Computed values

## (010)-oriented LuYO4 surface (Cm), d_slab = 3.6 Å
r2SCAN+D3(BJ)-ATM results
valence band maximum below the vacuum level: 4.97 eV

## (10-10)-oriented Zn6S5Se surface (P31m), d_slab = 5.7 Å
r2SCAN results
valence band maximum below the vacuum level: 6.36 eV

## (010)-oriented Ga3NPSb surface (Cm), d_slab = 7.5 Å
HSE06 results
valence band maximum below the vacuum level: 5.49 eV

## SrCaZn2Si2 (P-3m1), (11-20) surface, 8.4 Å film
r2SCAN results
valence band maximum below the vacuum level: 3.65 eV

## Mn2CoO6 (P-31m), sheet, 1 layer
HSE03 results
valence band maximum below the vacuum level: 9.48 eV

## (010)-oriented Li5NBr2 surface (Immm), d_slab = 12.0 Å
HSE06 results
valence band maximum below the vacuum level: 3.72 eV

## Ge3N4, thin film exposing the (0001) face, approximately 8 Å thick, with Sb on the outermost N sites
MS2 results
valence band maximum below the vacuum level: 5.28 eV

## GaAl4P4As (Imm2), (100) surface, 7.8 Å film
TPSS results
valence band maximum below the vacuum level: 5.65 eV

## (010)-oriented MgCdSeTe surface (Cc), d_slab = 8.8 Å
r2SCAN+D3(BJ)-ATM results
valence band maximum below the vacuum level: 6.06 eV

## ordered Cd0.8Zn0.2S, thin film exposing the (010) face, ~10 Å thick ({110} of the parent cubic lattice)
r2SCAN results
valence band maximum below the vacuum level: 6.15 eV

## (001)-oriented YWN3 surface (Cmcm), d_slab = 9.0 Å
r2SCAN results
valence band maximum below the vacuum level: 6.63 eV

## (11-20)-oriented BaOsF6 surface (R-3m), d_slab = 11.3 Å
HISS results
valence band maximum below the vacuum level: 7.45 eV